RPA@r²SCAN predicts that V3Al [No. 123] has an energy relative to the P63/mmc structure of -61.83 meV/atom.
WC predicts that PdTe [No. 186] (remark: doubtful: it includes the strain energy of another functional's geometry) has an energy relative to the P63/mmc structure of 277.7 meV/atom.
LDA predicts that Mn3Sn [No. 225] (remark: not the ground state; doubtful: it includes the strain energy of another functional's geometry) has an energy relative to the P63/mmc structure of 89.00 meV/atom.
Buckingham (force field) gives TiO2 [No. 180] (started as P3221) an energy relative to the P63/mmc structure of 13.80 meV/atom.